Simulation summary

Compound; Symmetry; Functional; Shortest Zn nearest-neighbor distance [Å]
zinc metatitanate (ZnTiO3); C2/m; DFT (PBEsol); 2.061
ZnMgO2; Pc; DFT (PBEsol); 1.969